Computed values

r2SCAN+D3(BJ) predicts that C₂H₆Zn in P2₁/c (on the lattice of C2H6Cd) (remark: doubtful) has a hole mass (harmonic mean over directions) of 2.566 m_e.
HSEsol predicts that W6Ru7 in R-3m has a calculated band gap of 0.00 eV.
DFT-r2SCAN gives intermetallic CrCu₃ in Pm-3m (remark: not the ground state) a volume of 12.6 Å³/atom.
DFT-PBEsol predicts that Lu₂SSe₂ in Immm (+2% uniaxial strain along [001]) has a volume of 25.4 Å³/atom.